RbNaSnO3 (C2/c)
functional: r2SCAN
c-axis hole effective mass: 1.6 m0
hole effective mass perpendicular to the bc plane: 8.9 m0
effective hole mass parallel to b: 45 m0

LaNi2 (I41/amd)
functional: r2SCAN
calculated electronic band gap: 0.00 eV
measured: LaNi2 (phase not stated): band gap 0 eV (a metal, no gap)